First-principles data

PBEsol gives the (110) CsCl-type iron monoaluminide surface (film thickness 10.1 Å) a mean nearest-neighbor separation of 2.447 angstrom, a z_max − z_min of the slab's atomic positions of 8.613 angstrom and a minimum interatomic distance of 2.383 angstrom.
r2SCAN+D3(BJ) predicts that the neutral gallium self-interstitial in trigonal Ga2AlP2As (space group P3m1, no. 156) (periodic cell with 24 atoms) has a computed largest E_g near the Fermi energy of 0.626 eV and a computed occupied-unoccupied gap of 0.000 eV.
r2SCAN+rVV10 predicts that YAl5N6 (space group C2/m) has a computed electronic band gap of 2.40 eV.
MS2 predicts that the (010) orthorhombic Pb2Si surface (space group Imm2, no. 44) (film thickness 20.8 Å) (remark: doubtful: the cells may differ in a second way, such as a distortion that only some of them made, so their differences needn't come from the stated change) has a WF of 3.93 eV.
HSE06 predicts that a nanosheet of tetragonal vanadyl molybdate (VMoO5) (space group P4/n, no. 85) (2 monolayers) (remark: doubtful: this k-mesh is coarse for a metal) has an E_vac − E_CBM of 5.55 eV.
PBE+D3 predicts that the (001) orthorhombic barium chloride surface (film thickness 18.7 Å) (remark: doubtful: it includes the strain energy of another functional's geometry) has a surface energy σ of 0.37 J/m².
PW91 predicts that orthorhombic dimolybdenum carbide has a mean density of states in a window of roughly ±0.4 eV centred on E_F of 0.561 states/eV per atom.
LDA predicts that monoclinic YSc2N3 (space group C2/m, no. 12) has a mean atomic volume of 12.0 Å3/atom.